Simulation summary

crystal  space group  theory  volume [Å³ per atom]
Pd3Cu2Ag  P-3m1  GGA-PBEsol  13.9